Calculated properties

Compound; Symmetry; Case; Method; Remark; Result
monoclinic HfO2; P21/c; Zr on Hf's site next to interstitial H, charge -1; DFT (r2SCAN); such values missed their lab check; "O 1s BE(defective) − BE(pristine), initial state only, single atom, higher-valued of 2 kinds of site at 3.0 Å from the defect centre -0.27 eV; O 1s binding energy shift from the defect-free crystal in the initial-state approximation, for one atom 3.2 Å from the defect centre (lower value of 2 site types at this distance) -0.31 eV; O 1s BE(defective) − BE(pristine), initial state only, single atom, higher-valued of 2 kinds of site at 3.2 Å from the defect centre -0.21 eV; initial-state O 1s core-level binding energy shift relative to the pristine crystal for an atom 3.4 Å from the defect center -0.14 eV; initial-state O 1s core-level binding energy shift relative to the pristine crystal for an atom 3.5 Å from the defect center -0.16 eV; initial-state O 1s core-level binding energy shift relative to the pristine crystal for an atom 3.9 Å from the defect center -0.30 eV"
InGaZnO₄; P2/m, monoclinic; hafnium–zinc complex (Hf_In–Zn_Ga), Ga/Zn row ordering, q = 0, In site with 6 In–O bonds of 2.17–2.23 Å; DFT (r2SCAN); such values missed their lab check; "initial-state O 1s core-level shift (CLS) in binding energy vs. pristine bulk, mean over 2 atoms 4.2 Å from the defect centre 0.40 eV; initial-state O 1s core-level binding energy shift relative to the pristine crystal for an atom 5.9 Å from the defect center 0.24 eV"
monoclinic Ga₂O₃; -; arsenic on the oxygen site (As_O), O site (3 × Ga, 1.84–1.94 Å), q = -1; DFT (r2SCAN); such values missed their lab check; "initial-state O 1s core-level binding energy shift relative to the pristine crystal for an atom 3.3 Å from the defect center -0.26 eV; initial-state O 1s core-level binding energy shift relative to the pristine crystal for an atom 3.4 Å from the defect center -0.56 eV; initial-state O 1s core-level shift (CLS) in binding energy vs. pristine bulk, mean over 2 atoms 4.8 Å from the defect centre -0.45 eV"
monoclinic ZrO2; P21/c; Sn on Zr's site, charge 0; DFT (r2SCAN); such values missed their lab check; "initial-state O 1s core-level binding energy shift relative to the pristine crystal for an atom 2.0 Å from the defect center 0.09 eV; initial-state chemical shift of the oxygen 1s binding energy, referenced to the perfect host, for the atom with the 3rd highest value among 3 distinct kinds located 2.1 Å from the centre of the defect 0.00 eV; initial-state O 1s BE shift vs. pristine bulk (2-atom average, 2.1 Å from defect center, 2nd highest value of 3 site types there) 0.07 eV; initial-state O 1s ΔBE referenced to the defect-free host (1 atom, distance to defect center 2.1 Å, algebraic maximum over 3 nonequivalent sites at that distance) 0.20 eV; initial-state O 1s core-level binding energy shift relative to the pristine crystal for an atom 2.2 Å from the defect center 0.11 eV; initial-state O 1s core-level binding energy shift relative to the pristine crystal for an atom 2.4 Å from the defect center -0.24 eV"
alpha-quartz SiO₂; -; carbon–germanium complex (C_Si–Ge_Si), defect charge of 0; DFT (r2SCAN); such values missed their lab check; "initial-state O 1s core-level binding energy shift relative to the pristine crystal for an atom 4.3 Å from the defect center 0.10 eV; initial-state Si 2p core-level binding energy shift relative to the pristine crystal for an atom 4.4 Å from the defect center 0.07 eV"
HfZrO4; Pc; Si on Hf's site next to interstitial O, polar orthorhombic phase, Hf and Zr in alternate (001) planes, charge +2, on the O site with 2 Hf at 2.13 to 2.25 Å and 2 Zr at 2.13 to 2.26 Å; DFT (r2SCAN); such values missed their lab check; "initial-state O 1s core-level binding energy shift relative to the pristine crystal for an atom 3.0 Å from the defect center 0.80 eV; oxygen 1s initial-state chemical shift in binding energy, referenced to the perfect lattice, for the atom with the 4th highest value among 4 distinct kinds lying 3.1 Å from the centre of the defect 0.18 eV; initial-state chemical shift of the oxygen 1s binding energy, referenced to the perfect host, for the atom with the 3rd highest value among 4 distinct kinds located 3.1 Å from the centre of the defect 0.34 eV; O 1s BE(defective) − BE(pristine), initial state only, single atom, 2nd highest value of 4 kinds of site at 3.1 Å from the defect centre 0.94 eV; initial-state O 1s ΔBE referenced to the defect-free host (1 atom, distance to defect center 3.1 Å, algebraic maximum over 4 nonequivalent sites at that distance) 3.06 eV; initial-state O 1s core-level binding energy shift relative to the pristine crystal for an atom 4.6 Å from the defect center 0.33 eV"